Calculated properties

HSE06 predicts that HoOCl in Pmmn (remark: 4f levels left out) has a calculated Eg of 6.53 eV. DD-r²SCANH with spin-orbit coupling predicts that Li9SbAs2 in I4/mmm has a calculated Eg of 1.79 eV. an optimally tuned hybrid with spin-orbit coupling predicts that K2CuAuCl6 in P21/c has a calculated Eg of 1.58 eV. HSE06 gives fluorite-type barium bromide a calculated Eg of 5.79 eV.